Calculated properties

Formula, System, Theory, Remark, Result
N-for-O substitution in amorphous Ga-Zn oxide with 1 Ga to every 2 Zn, "O site with d(O–Ga) = 1.87 Å and d(O–Zn) = 1.99, 2.20, 2.21 Å in the defect-free cell", r2SCAN, "a learned potential made the glass; not checked against measurements, and a related check on crystals missed; one site in one model", "O vacancy filling energy relative to ½N2 (q = 0 empty, q = -1 filled, E_F at the CBM, negative if exothermic) -0.21 eV; O vacancy filling energy relative to ½N2 (q = +2 empty, q = -1 filled, E_F at the CBM, negative if exothermic) -0.96 eV"
InGaZnO4 in the amorphous phase, "In atom (bonded to 5 O; 3.31 Å from the defect) at an O vacancy holding one H (charge -1; as H on metal; the missing O was bonded to 1 Ga and 2 Zn; nearest metals Zn at 1.9 Å, Ga at 2.0 Å, Zn at 2.1 Å, Ga at 2.6 Å and Zn at 2.9 Å)", r2SCAN, "such values missed their lab check, which had only other elements; a learned potential made the glass; metals trap two of the electrons, and in HSE06 such forms are almost never as stable as charge +1; includes a lasting rearrangement of the glass", ¹¹⁵In nuclear quadrupole coupling constant (C_Q) -137 MHz; electric-field-gradient (EFG) asymmetry η 0.55